DFT results

Within GFN1-xTB (tight binding), neutral V_O (site 3 of 4) in monoclinic Ti3NbO8 (space group No. 10) (24-atom simulation cell) is found to have a density of states within about 0.4 eV of the Fermi level of 0.288 states/eV per atom.

Within GGA-PBE, a neutral Sn vacancy in Ag6InSn (space group Pmm2) (32-atom cell) is found to have a density of states within about 0.4 eV of the Fermi level of 0.283 states/eV per atom.

Within rVV10, Zr_Sc in cubic Mo4TaSc (space group No. 216) (1-in-4 replacement) is found to have a density of states within about 0.4 eV of the Fermi level of 0.591 states/eV per atom.

Within GGA-PBE, D03 trimanganese silicide (remark: doubtful) is found to have a density of states within about 0.4 eV of the Fermi level of 0.829 states/eV per atom, a spin polarisation near the Fermi level of 70.67 % and a largest spin moment on one atom of 2.197 μB. Experiment gives it an ordered moment of 0.2 μB (Heusler type, for Mn, Mn II site, approximate).

orthorhombic Ni4CoSi10 (space group No. 71) was studied in r2SCAN+rVV10 (remark: doubtful: the average over energy may be far from the value at the Fermi level itself, and can even change the other way), where its density of states within about 0.4 eV of the Fermi level equals 0.183 states/eV per atom.

O_N in hexagonal MoTaN2 (space group No. 194) (doped with 25% oxygen) was studied in GGA-PBEsol, where its density of states within about 0.4 eV of the Fermi level equals 0.283 states/eV per atom.

monoclinic NiPt2CoSi4 (space group No. 6) ((001) biaxial strain ε∥ = +0.5%, ordered-cell indexing) was studied in SCAN, where its density of states within about 0.4 eV of the Fermi level equals 0.255 states/eV per atom.

Within PW91, hexagonal CuBaP (space group No. 194) is found to have a density of states within about 0.4 eV of the Fermi level of 0.220 states/eV per atom.

Re substituting for Mo in TaMoS4 (space group P-6m2) (1 in 4) was studied in r2SCAN+rVV10, where its density of states within about 0.4 eV of the Fermi level equals 0.388 states/eV per atom.

Sn substituting for Ga in GaSb (space group I-4m2) (6.25% Sn) was studied in GGA-PBE, where its density of states within about 0.4 eV of the Fermi level equals 0.410 states/eV per atom.

Cs substituting for K in K2WCl6 (space group Fm-3m) (1 in 8) was studied in GGA-PBE (remark: doubtful), where its density of states within about 0.4 eV of the Fermi level equals 0.781 states/eV per atom.

Within GGA-PBE, Ge substituting for Si in TiSi (space group Cmmm) (under +1.2% of biaxial strain in the (100) plane, 12.5% Ge) is found to have a density of states within about 0.4 eV of the Fermi level of 0.592 states/eV per atom.

Zn_Al (site 3 of 4) in trigonal AlAg (space group No. 156) (doped with 25% zinc) was studied in PW91, where its density of states within about 0.4 eV of the Fermi level equals 0.315 states/eV per atom.

Within PBE+D3(BJ), Ti2S2TeSe (space group Pm) is found to have a density of states within about 0.4 eV of the Fermi level of 0.374 states/eV per atom and an energy of mixing from TiSSe and TiSTe in the P3m1 structure of -0.558 meV/atom.

Cl_B (site 2 of 3) in hP12-tungsten diboride (1-in-32 replacement) was studied in GGA-PBE, where its density of states within about 0.4 eV of the Fermi level equals 0.287 states/eV per atom.

trigonal GaBPAs (space group No. 156) was studied in AM05, where its density of states within about 0.4 eV of the Fermi level equals 0.089 states/eV per atom.

Within GGA-PBEsol, a neutral Ta vacancy in TaWMoP3 (space group P3m1) (24-atom cell) is found to have a density of states within about 0.4 eV of the Fermi level of 0.350 states/eV per atom.

Neutral V_Ge (site 4 of 5) in monoclinic PbSi4Ge5 (space group No. 8) (30-atom simulation cell) was studied in GGA-PBEsol, where its density of states within about 0.4 eV of the Fermi level equals 0.219 states/eV per atom.

Neutral V_Ti in spinel Ti2LiS4 (28-atom simulation cell) was studied in GGA-PBEsol, where its density of states within about 0.4 eV of the Fermi level equals 0.136 states/eV per atom.

Neutral V_Hf (next to 5 C and 1 N) in tetragonal Hf2TiC2N (space group No. 107) (30-atom simulation cell) was studied in RPBE, where its density of states within about 0.4 eV of the Fermi level equals 0.261 states/eV per atom.

Neutral Lu_Ru (site 1 of 2) in orthorhombic Ru3LuC (space group No. 65) (biaxial ε∥ = +2.4%, (110) plane in the ordered lattice's basis, cell size 30 atoms) was studied in GGA-PBEsol, where its density of states within about 0.4 eV of the Fermi level equals 0.738 states/eV per atom.

As_Si (site 6 of 6) in trigonal CSi3 (space group No. 156) (1-in-24 replacement) was studied in GGA-PBE, where its density of states within about 0.4 eV of the Fermi level equals 0.186 states/eV per atom.

Within DFT-LDA, neutral Re_i in hexagonal Re (rhenium) (space group No. 194) (36-atom simulation cell) is found to have a density of states within about 0.4 eV of the Fermi level of 0.744 states/eV per atom.

Within GGA-PBE, neutral Mn_Ga in full-Heusler GaMnCo2 (32-atom simulation cell) is found to have a density of states within about 0.4 eV of the Fermi level of 0.643 states/eV per atom, a spin polarisation near the Fermi level of 61.81 %, a net spin moment of the cell of 36.25 μB and a largest spin moment on one atom of 2.803 μB.

P substituting for Ge (site 1 of 3) in Pb2Si3Ge5 (space group I-4m2) (20% P) was studied in GGA-PBE, where its density of states within about 0.4 eV of the Fermi level equals 0.267 states/eV per atom.

Within GGA-PBE, Ta substituting for W in WReO6 (space group P4/mmm) (1 in 4) is found to have a density of states within about 0.4 eV of the Fermi level of 0.147 states/eV per atom.

A neutral O vacancy (site 1 of 2) in SrPbGe2O6 (space group P4/mmm) (30-atom cell) was studied in vdW-DF-cx (remark: doubtful: the average over energy may be far from the value at the Fermi level itself, and can even change the other way), where its density of states within about 0.4 eV of the Fermi level equals 0.007 states/eV per atom.

Au substituting for Mn in L12 MnPt3 (space group Pm-3m) (1 in 8) was studied in GGA-PBEsol, where its density of states within about 0.4 eV of the Fermi level equals 0.893 states/eV per atom, its spin polarisation near the Fermi level equals 26.25 %, its net spin moment of the cell equals 29.18 μB and its largest spin moment on one atom equals 3.816 μB.

Within revPBE, neutral Ti_i in hexagonal MoTiS4 (space group No. 187) (24-atom simulation cell) is found to have a density of states within about 0.4 eV of the Fermi level of 0.409 states/eV per atom.

Within AM05, Ta_Nb in C15 Cr2Nb (space group No. 227) (1-in-8 replacement) (remark: doubtful) is found to have a density of states within about 0.4 eV of the Fermi level of 1.029 states/eV per atom.

Neutral V_Ti in rhombohedral TiC (titanium carbide) (space group No. 166) (+3% biaxial strain in the (111) plane, 32-atom supercell) was studied in r²SCAN, where its density of states within about 0.4 eV of the Fermi level equals 0.227 states/eV per atom.

Sc_Hf in rock-salt hafnium nitride (1-in-27 replacement) was studied in GGA-PBE, where its density of states within about 0.4 eV of the Fermi level equals 0.279 states/eV per atom.